According to r2SCAN+SOC, a (110) slab of TlInF$_3$ [#12] (d$_{slab}$ = 16.7 Å) (remark: doubtful: it includes the strain energy of another functional's geometry) has a surface energy of 0.25 J/m². At the MS0 level, the (110) surface of Fr4HfTe4 [I-42m] (21.9 Å film) shows an electron affinity χ of 1.52 eV. According to r2SCAN+D3(BJ), a sheet of SnZnTe2 [P63mc] (1 layer) has a calculated smallest valence-to-conduction band gap at the same k-point of 1.461 eV. According to GGA-PBEsol, Ba2N2Cl [C2/c] has a cell volume per atom of 22.9 Å³ per atom. At the BEEF-vdW level, the (10-10) surface of Zr3IrGa5 [P-62m] (11.5 Å film) shows an average DOS within approximately ±0.2 eV of the Fermi level of 0.306 states/eV per atom. According to r2SCAN+D3(BJ)-ATM+SOC, a (110) slab of SrScCuSeTe$_2$ [#63] (d$_{slab}$ = 7.9 Å) has a surface energy of 0.64 J/m². According to PBEsol+DMFT, MoSiGe [#65] has a largest local d moment surviving at long times in the paramagnet of 0.055 μ_B, a maximum short-time (τ = 0) d-shell moment of 1.690 μ_B and a quasiparticle mass enhancement of 1.061. At the HSE level, a (010) slab of BaSr$_5$O$_6$ [#12] (d$_{slab}$ = 5.5 Å) shows a calculated E$_g$ of 1.87 eV. At the r²SCAN level, neutral V$_\text{Mg}$ in Mg$_3$ZrIr$_4$ [#229] (32-atom supercell, elemental reference states) (remark: doubtful) shows a formation energy E$_f$ of 3.84 eV. According to HSE12s, Sn$_\text{Ge}$ in TaGe [#198] (1 in every 16 substituted) has an average DOS within approximately ±0.4 eV of the Fermi level of 0.276 states/eV per atom. According to r²SCAN, a (111) slab of Co$_3$Ni [#221] (d$_{slab}$ = 4.0 Å) has an average DOS within approximately ±0.2 eV of the Fermi level of 0.824 states/eV per atom, a degree of spin polarisation around E$_F$ of -65.94 % and a maximum site-projected spin moment of 2.068 μ_B. According to SOGGA, the (001) surface of Na6MgSn2 [C2/m] (9.2 Å film) has a vacuum work function of 2.78 eV. At the HISS level, CrCoPt$_2$ [#123] (remark: doubtful) shows a bulk modulus B$_0$ of 161 GPa. According to optB86b-vdW, BaFeSi3 [I4mm] has an average DOS within approximately ±0.4 eV of the Fermi level of 0.839 states/eV per atom. At the r2SCAN+D3(BJ) level, ZrTe2 [P63mc] shows an average DOS within approximately ±0.2 eV of the Fermi level of 0.256 states/eV per atom. According to GGA-PBEsol, Sb$_\text{Hg}$ in HgTe [#216] (25% Sb doping) has an optical reflectivity at a wavelength of 589 nm of 35.46 % and an optical constant k at λ = 193 nm of 1.838.